Simulation summary

- Ga7InP8 in R3m, #160, Te_P center (site 3 of 8), 1 in every 24 substituted: PET-OMat-S (machine-learned potential) energy of substitution 0.7 eV
- Au4Cu in I4/mmm, In substituting for Au (next to 8 Au and 4 Cu), 1 in 20: GGA-PBEsol energy of substitution -0.3 eV
- TaCoNiSi3 in R3m, In substituting for Si (next to 3 Co and 1 Ni), 1 in 12: optPBE-vdW (remark: doubtful: it includes the strain energy of another functional's geometry) energy of substitution 2.0 eV
- La4NiPt3 in Pmm2, #25, Au_Ni center, 1 in every 4 substituted: r²SCAN energy of substitution -1.3 eV
- Hf3Ta2S5Se5 in P3m1, As substituting for S (site 1 of 5), 1 in 15: rVV10 energy of substitution 1.5 eV
- corundum-type indium sulfide, As_S center, 1 in every 18 substituted: LDA (remark: doubtful: it includes the strain energy of another functional's geometry) energy of substitution 2.3 eV
- Co2Ni5Pt5 in C2/m, #12, Ag_Pt center (next to 8 Ni and 4 Pt), 1 in every 15 substituted: HSE (remark: doubtful: the cells may be in different spin or electronic states, so their differences needn't come from the stated change) energy of substitution 0.2 eV
- NbTi5Si6 in Immm, As substituting for Si (site 1 of 3), 1 in 12: SOGGA (remark: doubtful: it includes the strain energy of another functional's geometry) energy of substitution 0.3 eV
- potassium dichromate in C2/c, #15, S_Cr center, 1 in every 8 substituted: HSE energy of substitution -0.2 eV
- Cu2GaZr in P6_3/mmc, #194, Hf_Zr center, 1 in every 8 substituted: HSE energy of substitution 0.2 eV
- As3Ga3In4Sb4 in P1, #1, Se_As center (next to 4 In), 1 in every 6 substituted: LDA (remark: doubtful: it includes the strain energy of another functional's geometry) energy of substitution -0.2 eV
- A15 GeMo3, Sn_Mo center, 1 in every 24 substituted: PET-MAD-S 1.6 (machine-learned potential) energy of substitution 2.8 eV
- stannite-type CZTS, Se_Sn center, 1 in every 4 substituted: HSE (remark: doubtful: it includes the strain energy of another functional's geometry) energy of substitution 3.5 eV
- IrSi2Ti2 in P4/mbm, #127, Co_Ir center, 1 in every 8 substituted: PET-OMat-S (machine-learned potential) energy of substitution 0.8 eV
- Ca2O7Ru2 in I4_1/amd, #141, Zn_Ru center, 1 in every 8 substituted: r2SCAN+rVV10 energy of substitution 1.5 eV
- PdTlYb in P31m, #157, Hf_Yb center, 1 in every 9 substituted: r²SCAN (remark: doubtful) energy of substitution 1.2 eV
- BaAu2Sn in P63/mmc, Pb substituting for Sn, 1 in 8: MACE-MPA-0 (machine-learned potential) energy of substitution 0.3 eV
- CoMoRu10 in R-3, #148, Pd_Co center, 1 in every 4 substituted: GGA-PBEsol energy of substitution 0.0 eV
- Cd4Mg3S6Se in Cm, #8, Cl_S center (site 2 of 6), 1 in every 12 substituted: r²SCAN energy of substitution 1.2 eV
- zirconium trisulfide in P2_1/m, #11, Zn_Zr center, 1 in every 8 substituted: HSE (remark: doubtful: it includes the strain energy of another functional's geometry) energy of substitution 5.9 eV
- AuGaTe2 in P1, #1, Cd_Ga center (next to 1 Au and 4 Te), 1 in every 8 substituted: r2SCAN+D3(BJ) energy of substitution 0.1 eV
- Ta3W4Cr in P4/mmm, Mo substituting for W (14-fold site), 1 in 16: GGA-PBEsol energy of substitution -0.1 eV
- Cr3Si-type GeV3, Ca_V center, 1 in every 24 substituted: PET-MAD-S 1.6 (machine-learned potential) energy of substitution 3.2 eV
- Ge2NSc4 in I4/mmm, #139, C_N center, 1 in every 5 substituted: r²SCAN energy of substitution 2.2 eV
- Al3As7Ga5P in P1, #1, Bi_As center (site 6 of 7), 1 in every 14 substituted: HSE (remark: doubtful: it includes the strain energy of another functional's geometry) energy of substitution 1.6 eV
- TaSi2 in P3212, Lu substituting for Ta, 1 in 9: HSE energy of substitution 1.1 eV
- scheelite-type strontium molybdate, Ga_Mo center, 1 in every 4 substituted: HSE (remark: doubtful: it includes the strain energy of another functional's geometry) energy of substitution 8.5 eV
- Ag2Ba2NiO2Se2 in I4/mmm, #139, Sb_Se center, 1 in every 8 substituted: r2SCAN+rVV10 (remark: doubtful: it includes the strain energy of another functional's geometry) energy of substitution 2.0 eV
- Al2MoRu3 in P4/mmm, #123, Ni_Al center, 1 in every 8 substituted: AM05 (remark: doubtful: it includes the strain energy of another functional's geometry) energy of substitution 2.2 eV
- α-AuTi, Pd_Au center, 1 in every 16 substituted: r2SCAN+SOC (remark: doubtful: it includes the strain energy of another functional's geometry) energy of substitution -0.2 eV
- tin disulfide in C2/m, #12, Bi_S center, 1 in every 24 substituted: r2SCAN+D3(BJ) energy of substitution 1.6 eV
- silicon pyrophosphate in P2_1/c, #14, Ga_Si center, 1 in every 4 substituted: r2SCAN+D3(BJ) energy of substitution 4.5 eV